DFT results

compound & symmetry & case & functional & remark & result \\
\hline
tetragonal Ir$_{4}$Zn$_{5}$ (110) & I4/mmm & 16.9 Å film & DFT (r2SCAN) & - & surface energy γ 2.38 J/m^2 \\
1T-palladium diselenide & - & two-dimensional (2D) nanosheet, 3 layers & r2SCAN+D3(BJ) & - & cleaving energy 0.69 J/m^2 \\
monoclinic Hf$_{4}$Ti$_{2}$PdSb & Pm & - & DFT (r2SCAN) & - & cell volume per atom 19.4 Å^3/atom \\
trigonal TaVN (11$\bar{2}$0) & P3m1 & 6.0 Å film & DFT-PBEsol & - & surface energy γ 3.15 J/m^2 \\
monoclinic CsAuNH$_{3}$ & C2/c & point defect $\mathrm{Ba_{Cs}}$, 1 in 8 & DFT (r2SCAN) & doubtful & total spin moment m$_{s}$ of the cell 0.166 Bohr magnetons; largest local magnetic moment (spin contribution) 0.008 Bohr magnetons \\
rhombohedral La$_{2}$Pd & R$\bar{3}$m & - & DFT (r2SCAN) & - & computed E$_{gap}$ 0.00 eV \\
monoclinic ordered Ga$_{0.5}$Al$_{0.5}$BP$_{2}$ & Pm & neutral point defect $\mathrm{v_{P}}$ (site 2 of 4), 64-atom cell & hybrid DFT (HSE06) & - & computed largest E$_{g}$ near the Fermi energy 0.438 eV; computed energy gap between occupied and unoccupied states 0.022 eV; total spin moment m$_{s}$ of the cell 1 Bohr magnetons; largest local magnetic moment (spin contribution) 0.197 Bohr magnetons \\
TiSnS4 & P3m1 & neutral Sn vacancy (site 2 of 2), 36-atom cell, from the pure elements & vdW-DF-cx & doubtful: it includes the strain energy of another functional's geometry & formation enthalpy 5.28 eV \\
FeRu2Ni2Cu & C2 & - & v2-sregTM & not the ground state & magnetic moment per atom 0.41 Bohr magnetons per atom \\
HfTaGe & Pnma & - & BEEF-vdW & - & cell volume per atom 18.3 Å^3/atom \\
tetragonal aluminum & I4/mmm & - & DFT (LDA) & - & electronic DOS in a window of about ±0.4 eV centered on the Fermi energy 0.385 states/eV per atom \\
tetragonal Pt$_{6}$ZnSb & P4/mmm & point defect $\mathrm{Ag_{Pt}}$ (next to 8 Pt, 2 Sb and 2 Zn), 1 in 24 & hybrid DFT (HSE06) & - & electronic DOS in a window of about ±0.4 eV centered on the Fermi energy 0.336 states/eV per atom \\
GaSi2GeC3N & Pm & - & TASK & - & computed E$_{gap}$ 3.33 eV \\
hexagonal Pt$_{2}$Sn$_{3}$ & P6$_{3}$/mmc & point defect $\mathrm{Lu_{Sn}}$ (10-fold site), 4.17% Lu & hybrid DFT (HSE06) & - & electronic DOS in a window of about ±0.4 eV centered on the Fermi energy 0.265 states/eV per atom \\
CmO & Fm-3m & - & TM & not the ground state; doubtful & electronic DOS in a window of about ±0.4 eV centered on the Fermi energy 0.494 states/eV per atom; spin polarization near the Fermi level -41.49 % \\
tetragonal WCo$_{2}$Pt (100) & I$\bar{4}$m2 & 9.1 Å film & DFT-PBEsol & - & magnetic moment per atom 0.42 Bohr magnetons per atom \\
tetragonal TaAu$_{2}$Cu (110) & P4/mmm & 6.2 Å film & DFT-PBEsol & - & surface energy γ 1.80 J/m^2 \\
tetragonal Ti$_{5}$Mo$_{3}$ (110) & P4/mmm & 6.7 Å film & DFT (r2SCAN) & - & nearest-neighbor distance averaged over all atoms 2.620 Å; vertical distance between the film's topmost and bottommost nuclei 4.457 Å; shortest interatomic distance 2.572 Å \\
rhombohedral cesium hexafluorobromate & R$\bar{3}$m & - & DFT (r2SCAN) & - & lattice parameter along the a axis 5.736 Å; cell length c 15.52 Å; mass density 3.682 g/cc; nearest-neighbor distance averaged over all atoms 2.052 Å; shortest interatomic distance 1.883 Å \\
antifluorite lithium oxide (110) & - & 4.9 Å film & vdW-DF3-opt1 & - & ionization potential 5.00 eV \\
tetragonal SrScIn (100) & P4/nmm & 7.4 Å film & DFT (r2SCAN) & - & electronic DOS in a window of about ±0.2 eV centered on the Fermi energy 0.870 states/eV per atom \\
hexagonal MgCdZnSe$_{3}$ & P6$_{3}$mc & neutral point defect $\mathrm{H_{i}}$, 36-atom cell, from the pure elements & WC & doubtful: it includes the strain energy of another functional's geometry & formation enthalpy 1.87 eV \\
Zr2ZnGa3 & R-3m & Y substituting for Zr, 1 in 8 & DFT (r2SCAN) & - & lattice parameter along the a axis 5.287 Å; cell length c 12.71 Å; average nearest-neighbor distance at the 16-coordinate dopant site 3.148 Å; lattice volume change on a per-atom basis 1.664 % \\
InGa6As6Sb & Cm & neutral As-on-Ga antisite (site 6 of 6), 42-atom cell, from the pure elements & optPBE-vdW & doubtful: it includes the strain energy of another functional's geometry & formation enthalpy 1.92 eV \\